First-principles data

The reaction [C8H17O3P]H* + HfCp(NMe2)3 → [C8H17O3P]Hf(C5H5)(NMe2)2* + HNMe2 (HfCp(NMe2)3 = (cyclopentadienyl)tris(dimethylamido)hafnium) at a full inhibitor layer of octylphosphonic acid (bound by OctPO3H2 + OH* → PC8H17O3* + H* + H2O; 5.0 per nm²) on a-HfO2 with an OH site density of 6.7 sites/nm² (surface cell area 1.19 nm², p = 10 Pa) was studied in transition-state theory on ωB97M-V//r2SCAN+rVV10 (remark: not checked against measurements; from a constrained structure, not a true saddle; one patch of a glass that a learned potential made; the reference layer relaxed to a lower form; with estimated vibrations), where its Arrhenius activation energy of the reaction from the adsorbed state (250 °C) equals 7.02 eV, its log10 of the rate constant of the reaction from the adsorbed state in s⁻¹ (250 °C) equals -59.5 and its log10 of the reaction probability per collision (250 °C) equals -72.7.
Within transition-state theory on HSE06-D3(BJ)//r2SCAN+rVV10, the reaction [C2H3O2]* + Mo(MeCp)(CO)2(NO) → [C2H3O2]Mo(MeCp)(CO)(NO)* + CO (Mo(MeCp)(CO)2(NO) = dicarbonyl(methylcyclopentadienyl)(nitrosyl)molybdenum) at a full inhibitor layer of acetic acid (bound by AcOH + OH* → C2H3O2* + H2O; 3.4 per nm²) on a-SiO2 with an OH site density of 4.1 sites/nm² (surface cell area 1.45 nm², p = 10 Pa) (remark: not checked against measurements; from a constrained structure, not a true saddle; one patch of a glass that a learned potential made; the slab has a lower form; with estimated vibrations) is found to have a Arrhenius activation energy of the reaction from the adsorbed state (250 °C) of 1.55 eV, a log10 of the rate constant of the reaction from the adsorbed state in s⁻¹ (250 °C) of -2.1, a log10 of the reverse rate constant in s⁻¹ (250 °C) of 11.2 and a log10 of the reaction probability per collision (250 °C) of -13.8.